DFT results

Within r2SCAN+rVV10, the (111) surface of CaLaSb4 [Cmmm] (ending in Sb over Sb and CaLa) is found to have a surface energy of 0.58 J m-2.